{"compound": "O vacancy with added Cl near the interface of monoclinic HfO2(001) on amorphous SiO2", "system": "defect depth 0.2 Å from interface 1, host m-HfO2", "method": "r2SCAN meta-GGA", "remark": "one site in one model; a metastable level in HSE06; the defect moves or rebonds away from this site; includes a wider rearrangement of the stack; its depth differs with its charge; the same calculation in HSE06 missed its lab check", "transition level above valence band of monoclinic HfO2 (+1/0) [eV]": 3.97, "transition level above valence band of monoclinic HfO2 (0/-1) [eV]": 3.15}
{"compound": "homogeneous gas-phase protolytic reaction between Al(CH3)2Cl and CH3CH2OH producing Al(CH3CH2O)(CH3)2 and HCl", "method": "ωB97X-D3(BJ)", "Al-Cl distance (reacting bond in the first reactant) [Å]": 2.11, "Al-Cl Mayer bond order (reacting bond in the first reactant)": 1.14, "Hirshfeld charge on the Al in the first reactant [e]": 0.58, "H-O distance (reacting bond in the second reactant) [Å]": 0.96, "H-O Mayer bond order (reacting bond in the second reactant)": 0.98}
{"compound": "GaN:In (8.33 cat%), layered hexagonal structure with the layers fixed flat", "system": "epitaxially strained to the (0001) plane of the wurtzite phase at -2% biaxial strain, single Ga44In4N48 SQS", "method": "HSE06 on r2SCAN+rVV10 geometries", "remark": "this method missed its lab check", "computed band gap (counting any defect levels) [eV]": 2.99}
{"compound": "alpha-quartz silica", "space_group": "P3_221, trigonal", "system": "hydrogen interstitial paired with a missing oxygen atom, total spin moment of 0 μB in the +1 charge state and 1 μB in the 0 charge state", "method": "HISS + one-dimensional multiphonon theory with HSE06 coupling", "remark": "one charge is never the lowest (negative U); one vibration describes it poorly; from an extrapolated curve; such values missed their lab check badly, and real capture can be far faster", "direct multiphonon capture cross-section at 300 K (electron capture at charge +1) [cm²]": 1.1e-14}
{"compound": "monoclinic zirconia", "space_group": "P2_1/c, monoclinic", "system": "titanium substitutional on zirconium paired with a scandium substitutional on zirconium, charge 0, spin 1/2, about C1 symmetry, nucleus: O with 3 Zr at 2.04 to 2.18 Å, 2.9 Å from the atom with the most spin", "method": "DD-PBE0 on HSE06 geometries", "remark": "a lower, rearranged state exists", "isotropic ¹⁷O hyperfine coupling a [MHz]": -3.98, "axial ¹⁷O hyperfine coupling b (A∥ = a + 2b) [MHz]": -5.35, "quadrupole coupling eQVzz/h of ¹⁷O [MHz]": -0.95, "net spin on the atom (in its Voronoi cell) [electrons]": 0.030}
{"compound": "amorphous In-Zn mixed oxide with a molar In-to-Zn ratio of 1:3", "system": "O atom (bonded to 2 In and 2 Zn; 3.91 Å from the defect) at an O vacancy holding one H (charge -1; as H on metal; the missing O was bonded to 1 In and 3 Zn; nearest metals Zn at 1.5 Å, Zn at 1.9 Å, In at 2.2 Å, Zn at 2.7 Å and Zn at 2.9 Å)", "method": "r2SCAN meta-GGA", "remark": "such values missed their lab check; a learned potential made the glass; it may ionize in a larger cell; metals trap two of the electrons, and in HSE06 such forms are almost never as stable as charge +1", "quadrupole coupling C_Q of ¹⁷O [MHz]": -2.15, "field-gradient asymmetry η": 0.24}
{"compound": "NF3 on amorphous HfO2 (6.7 F per nm²)", "system": "non-dissociative adsorption, θ = 0.84 nm⁻²", "method": "RPBE-D3//r2SCAN+rVV10", "remark": "not checked against measurements; one small patch, and a learned potential made the glass; the surface is metastable, as it has a lower form; at best metastable, as a reacted form is lower in r2SCAN+rVV10", "adsorption energy (negative if bound) [eV]": -0.22}
{"compound": "decomposition of SiH2I2* into SiH2I* and I* over Si-terminated C54 TiSi2(111) with N(CH3)2 preadsorbed at 3.7 × 10¹⁴ cm⁻²", "system": "in-plane cell area 1.36 nm²", "method": "rev-vdW-DF2", "remark": "this method missed its lab check on clean surfaces' barriers; the layer rearranges into a higher form than its reference, and a lower one may exist", "reverse activation barrier from the separately adsorbed products [eV]": 1.10}